First-principles data

At the PET-OMAD-S (machine-learned potential) level, the (11-20) face of anti-NiAs-type niobium nitride (4.4 Å film) shows a specific surface energy of 2.49 J/m^2. At the SevenNet-0 (machine-learned potential) level, the (101) face of bismuth oxyselenide in I4/mmm (3.7 Å film) shows a specific surface energy of 0.33 J/m^2. At the DFT-r2SCAN level, the (11-20) face of ScBC in P6_3/mmc (8.7 Å film) shows a specific surface energy of 2.20 J/m^2. According to DFT-r2SCAN, the (11-20) face of Cs4PBr in R-3m (6.2 Å film) (remark: doubtful: it includes the strain energy of another functional's geometry) has a specific surface energy of 0.12 J/m^2. At the DFT-r2SCAN level, the (010) face of Mg3ZnIn2 in P-62m (5.0 Å film) shows a specific surface energy of 0.62 J/m^2. According to DFT-r2SCAN, the (010) face of MgCdZn2O4 in Amm2 (7.9 Å film) has a specific surface energy of 2.63 J/m^2. According to PET-OMat-S (machine-learned potential), the (11-20) face of SrLaGe4 in P6/mmm (8.7 Å film) has a specific surface energy of 0.49 J/m^2. According to MACE-MPA-0 (machine-learned potential), the (110) surface of Co3Ni in P4/mmm (3.4 Å film) has a specific surface energy of 2.49 J/m^2. According to DFT-PBE, the (010) face of Ni2GeSi in Pmc2_1 (16.8 Å film) (remark: doubtful: it includes the strain energy of another functional's geometry) has a specific surface energy of 2.04 J/m^2. At the DFT-PBE level, the (11-20) face of CaGa2 in P6_3/mmc (9.0 Å film) shows a specific surface energy of 0.97 J/m^2. At the PBE+D3(BJ) level, the (110) surface of rock-salt CaTe in Fm-3m (8.9 Å film) (remark: doubtful: it includes the strain energy of another functional's geometry) shows a specific surface energy of 0.85 J/m^2. According to SevenNet-0 (machine-learned potential), the (11-20) face of InAlO3 in R3c (7.7 Å film) has a specific surface energy of 1.04 J/m^2. According to PET-MAD-S 1.6 (machine-learned potential), the (010) surface of Ge5S2Te3 in Cm (8.0 Å film) has a specific surface energy of 0.26 J/m^2. According to DFT-PBE, the (110) face of NiCuAl2 in P4/mmm (4.1 Å film) has a specific surface energy of 1.29 J/m^2. According to vdW-DF-cx, the (100) face of TiNbO4 in Cmmm (6.6 Å film) has a specific surface energy of 0.86 J/m^2. According to DFT (LDA), the (11-20) face of iron palladium in R-3m (5.4 Å film) (remark: doubtful: it includes the strain energy of another functional's geometry) has a specific surface energy of 2.32 J/m^2. According to DFT-PBEsol, the (001) face of Ti2WGe6 in C222 (6.7 Å film) has a specific surface energy of 1.71 J/m^2. At the PET-MAD-S 1.6+D3(BJ) (machine-learned potential) level, the (010) face of In3P2As in Imm2 (12.8 Å film) shows a specific surface energy of 0.85 J/m^2. According to optB88-vdW, the (11-20) face of CdHgTe2 in P3m1 (4.5 Å film) (remark: doubtful: it includes the strain energy of another functional's geometry) has a specific surface energy of 0.23 J/m^2. According to AM05, the (100) surface of Ta2WMo2 in C2/m (13.0 Å film) (remark: doubtful: it includes the strain energy of another functional's geometry) has a specific surface energy of 3.41 J/m^2. According to DFT-PBE, the (110) surface of PtNiGeSi in P4mm (9.5 Å film) has a specific surface energy of 0.64 J/m^2. According to DFT-PBEsol, the (010) face of Pt3S2Se4 in C2/m (7.4 Å film) has a specific surface energy of 1.17 J/m^2. According to rev-vdW-DF2, the (010) face of Hf2Ti2CN in Cmmm (3.8 Å film) (remark: doubtful: it includes the strain energy of another functional's geometry) has a specific surface energy of 2.68 J/m^2. According to DFT-PBE, the (001) face of Ta3Ge2Si4 in C222 (20.0 Å film) has a specific surface energy of 2.34 J/m^2. At the DFT-PBEsol level, the (010) face of PdNiGe2 in Pmn2_1 (11.2 Å film) shows a specific surface energy of 1.68 J/m^2. At the DFT-PBE level, the (10-10) face of MgAg in R-3m (6.0 Å film) (remark: doubtful: it includes the strain energy of another functional's geometry) shows a specific surface energy of 0.95 J/m^2. At the WC level, the (11-20) face of CoCu in P-6m2 (6.1 Å film) (remark: doubtful: it includes the strain energy of another functional's geometry) shows a specific surface energy of 2.61 J/m^2. At the DFT-r2SCAN level, the (101) face of C16 Al2Cu (9.4 Å film) shows a specific surface energy of 1.24 J/m^2. According to PET-OMat-S (machine-learned potential), the (101) face of NaInTe2 in I4/mcm (5.4 Å film) has a specific surface energy of 0.12 J/m^2. According to revPBE, the (100) face of AgAuSn in I4mm (5.5 Å film) (remark: doubtful: it includes the strain energy of another functional's geometry) has a specific surface energy of 0.68 J/m^2. According to PET-OMAD-S (machine-learned potential), the (11-20) face of InGaAl2P4 in R3m (9.8 Å film) has a specific surface energy of 0.85 J/m^2. According to DFT-PBE, the (11-20) face of BaCuP in P6_3/mmc (8.2 Å film) (remark: doubtful: it includes the strain energy of another functional's geometry) has a specific surface energy of 0.75 J/m^2.